{"compound": "InGaZnO4 (amorphous, quench rate = 3 K/ps)", "system": "O atom (bonded to 3 In and 1 Zn at 2.01 to 2.18 Å), defect-free, melt-quenched sample 1", "method": "HSE06 on r2SCAN geometries", "remark": "such values missed their lab check; a learned potential made the glass", "electric quadrupole coupling constant C_Q of the O-17 nucleus [MHz]": -2.37}